Simulation summary

We ran ωB97X-D3(BJ) on the product complex of the gas-phase ligand exchange Hf(N(CH3)2)3Cp + Si2H6 → HfH(N(CH3)2)2Cp + CH3N(CH3)SiH2SiH3 (singlet) and found that its entropy at 298 K and 1 bar relative to the separated reactants is -208.5 J/(mol K), its Hf-Si distance (additional bond between the two reactants) is 3.19 Å, its Hf-Si Mayer bond order (additional bond between the two reactants) is 0.19 and its total Hirshfeld charge on the first reactant's atoms is 0.19 e.
We ran ωB97X-D3(BJ) on the product complex of the gas-phase abstraction Cu(dmap)2 + OH → Cu(CH3N(CH3)CH2C(CH3)O)(dmap) + H2O (singlet; dmap: 1-dimethylamino-2-propoxide) and found that its entropy at 298 K and 1 bar relative to the separated reactants is -118.0 J/(mol K) and its total Hirshfeld charge on the first reactant's atoms is 0.23 e.
We ran ωB97X-D3(BJ) on a ligand-exchange intermediate for MoOF$_4$(g) + BCl$_3$(g) → MoOClF$_3$(g) + BCl$_2$F(g) (spin multiplicity 1, containing both the breaking and the forming bonds) and found that its entropy at 298 K and 1 bar relative to the separated reactants is -162.5 J/(mol K) and its total Hirshfeld charge on the first reactant's atoms is 0.19 e.
We ran ωB97X-D3(BJ) on the reactant complex of the gas-phase ligand exchange Hf(N(CH3)2)4 + Zn(C2H5)2 → Hf(N(CH3)2)3(C2H5) + Zn(N(CH3)2)(C2H5) (multiplicity: singlet) and found that its entropy at 298 K and 1 bar relative to the separated reactants is -210.2 J/(mol K) and its total Hirshfeld charge on the first reactant's atoms is 0.13 e.
When an intermediate of the gas-phase ligand exchange W((CH3)3CN)2(N(CH3)2)2 + AlH3 → WH((CH3)3CN)2(N(CH3)2) + AlH2(N(CH3)2) (spin multiplicity 1, containing both the breaking and the forming bonds) is calculated with ωB97X-D3(BJ), the entropy at 298 K and 1 bar relative to the separated reactants is -181.5 J/(mol K), the W-Al distance (additional bond between the two reactants) is 2.94 Å, the W-Al Mayer bond order (additional bond between the two reactants) is 0.18 and the total Hirshfeld charge on the first reactant's atoms is 0.17 e.
When the initial complex of ScHCl$_2$ with BH$_3$ on the gas-phase ligand-exchange pathway to ScH$_2$Cl + BH$_2$Cl (multiplicity: singlet) is calculated with ωB97X-D3(BJ), the entropy at 298 K and 1 bar relative to the separated reactants is -133.2 J/(mol K), the Sc-B distance (additional bond between the two reactants) is 2.24 Å, the Sc-B Mayer bond order (additional bond between the two reactants) is 0.59, the Sc-H distance (additional bond between the two reactants) is 2.10 Å, the Sc-H Mayer bond order (additional bond between the two reactants) is 0.24 and the H-B distance (additional bond between the two reactants) is 1.26 Å.
We ran ωB97X-D3(BJ) on a ligand-exchange intermediate for Ta(CH$_3$)$_2$Cl$_3$(g) + Al(CH$_3$)$_3$(g) → Ta(CH$_3$)$_3$Cl$_2$(g) + Al(CH$_3$)$_2$Cl(g) (spin multiplicity 1, containing both the breaking and the forming bonds) and found that its entropy at 298 K and 1 bar relative to the separated reactants is -186.8 J/(mol K) and its total Hirshfeld charge on the first reactant's atoms is 0.05 e.
We ran ωB97X-D3(BJ) on the product-side complex on the gas-phase ligand-exchange pathway from RhCl3 + SiH(CH3)3 to RhHCl2 + SiCl(CH3)3 (total electron spin 0) (remark: a ground state's spin is unsure) and found that its entropy at 298 K and 1 bar relative to the separated reactants is -159.4 J/(mol K).
When the product complex of the gas-phase protolysis Sb(N(CH$_3$)$_2$)3 + HCOOH → Sb(N(CH$_3$)$_2$)2(HCOO) + HN(CH$_3$)$_2$ (multiplicity: singlet) is calculated with ωB97X-D3(BJ), the entropy at 298 K and 1 bar relative to the separated reactants is -152.3 J/(mol K) and the total Hirshfeld charge on the first reactant's atoms is 0.18 e.
We ran ωB97X-D3(BJ) on the reactant-side complex along the gas-phase abstraction path from RhCl(CO)$_2$ + GeH$_3$ to Rh(CO)$_2$ + GeH$_3$Cl (spin-1/2 state) and found that its entropy at 298 K and 1 bar relative to the separated reactants is -142.1 J/(mol K), its Rh-Ge distance (additional bond between the two reactants) is 2.40 Å, its Rh-Ge Mayer bond order (additional bond between the two reactants) is 0.86, its total Hirshfeld charge on the first reactant's atoms is -0.02 e and its net spin population on the first reactant's atoms is 0.93.
We ran ωB97X-D3(BJ) on an intermediate of the gas-phase ligand exchange NiH(tmeda)Cl + BH3 → NiH2(tmeda) + BH2Cl (triplet, with both the old and the new bonds; tmeda: tetramethylethylenediamine) (remark: a ground state's spin is unsure) and found that its entropy at 298 K and 1 bar relative to the separated reactants is -156.7 J/(mol K).
When the initial complex of MoHCl$_4$ with BH$_3$ on the gas-phase ligand-exchange pathway to MoH$_2$Cl$_3$ + BH$_2$Cl (spin-1/2 state) is calculated with ωB97X-D3(BJ) (ωB97X-V for some structures), the entropy at 298 K and 1 bar relative to the separated reactants is -160.3 J/(mol K).